crystal & space group & method & theoretical density [g/cm3] & energy relative to the most stable decomposition products [meV atom⁻¹] & atomization energy per atom [eV/atom] & total DOS at the Fermi energy [per eV per atom] \\
\hline
triclinic YTi4N5 (yttrium titanium nitride) & P-1 & r²SCAN & 5.28 & 99 & 6.53 & 0.31 \\